At the r2SCAN+rVV10 level, C8H12N2O4 in P-1 shows an effective mass of holes at 22° to the bc-plane normal of 12 m_e and a hole effective mass at 12° from [110] of 16 m_e.